{"formula": "Fe5Ni6Ge", "sg": "Immm", "xc": "DFT-r2SCAN", "V/N [Å^3/atom]": 11.3}
{"formula": "DyCuAl", "sg": "P-62m, no. 189", "xc": "DFT-PBEsol", "V/N [Å^3/atom]": 18.5}
{"formula": "ordered Hf0.5Ti0.5PdCuAl", "sg": "P-4m2, no. 115", "xc": "SCAN+rVV10", "V/N [Å^3/atom]": 14.5}
{"formula": "MnPt4Co4", "sg": "I4/mmm, no. 139", "xc": "SevenNet-0 (machine-learned potential)", "V/N [Å^3/atom]": 13.4}
{"formula": "CaRu2Ga3", "sg": "Cmcm, no. 63", "xc": "DFT-r2SCAN", "V/N [Å^3/atom]": 18.0}
{"formula": "FePt4", "sg": "R-3m, no. 166", "xc": "DFT-r2SCAN", "V/N [Å^3/atom]": 14.8}
{"formula": "Au3Sn3BiSb2", "sg": "P1", "xc": "DFT-PBEsol", "V/N [Å^3/atom]": 25.3}
{"formula": "Mn3Ni", "sg": "P63/mmc, no. 194", "xc": "PET-OMat-S (machine-learned potential)", "V/N [Å^3/atom]": 10.7}
{"formula": "Sr3Zn3Cd2InGa6", "sg": "C2, no. 5", "xc": "DFT-PBEsol", "V/N [Å^3/atom]": 21.2}
{"formula": "MgGaAlSe2STe", "sg": "P1", "xc": "DFT-PBEsol", "V/N [Å^3/atom]": 25.8}
{"formula": "Mn5FeCo4", "sg": "P4/mmm", "xc": "PET-OMat-S (machine-learned potential)", "V/N [Å^3/atom]": 11.4}
{"formula": "Co4IrAl5", "sg": "C2/m, no. 12", "xc": "DFT-r2SCAN", "V/N [Å^3/atom]": 11.8}
{"formula": "U2W", "sg": "I4/mmm, no. 139", "xc": "DFT-PBEsol", "V/N [Å^3/atom]": 18.5}
{"formula": "ZrTi5BSb2", "sg": "Amm2, no. 38", "xc": "PET-OMat-S (machine-learned potential)", "V/N [Å^3/atom]": 17.5}
{"formula": "Y3CoAl3Sn2", "sg": "P-62m, no. 189", "xc": "r²SCAN+rVV10", "V/N [Å^3/atom]": 21.1}
{"formula": "W2Pd3Pt3", "sg": "C222", "xc": "DFT-r2SCAN", "V/N [Å^3/atom]": 15.1}